At the PBEsol on HSE06 geometries level, the vacancy-Ga pair (V$_{\mathrm{Mg}}$–Ga$_{\mathrm{Mg}}$) in periclase (magnesium oxide) (charge +2, spin 3/2, about C2v symmetry, nucleus: Ga with 6 O at 1.97 to 2.10 Å, part of the defect, 3.58 Å from the atom with the most spin) shows a C$_{Q}$(⁶⁹Ga) of -6.25 MHz and a site spin magnetisation (Voronoi-cell integration) of -0.001 electrons. At the DFT-HSE06 level, the Li-Fe pair (Li$_{\mathrm{i}}$–Fe$_{\mathrm{Ga}}$) in wurtzite gallium nitride (charge +1, spin 5/2, about Cs symmetry, nucleus: Ga with 4 N at 1.94 to 1.95 Å, 3.19 Å from the atom with the most spin, mean of 2 alike, the higher in isotropic coupling's size of 2 such) shows a C$_{Q}$(⁶⁹Ga) of -2.94 MHz, an EFG asymmetry (V$_{xx}$ − V$_{yy}$)/V$_{zz}$ of 0.44, a site spin magnetisation (Voronoi-cell integration) of 0.009 electrons, a s contribution to the site's PAW-sphere spin magnetisation of 0.002 electrons, a p-projected spin magnetization within the atom's PAW sphere of 0.004 electrons and a N$_{d}$↑ − N$_{d}$↓ in the atom's PAW sphere of 0.004 electrons.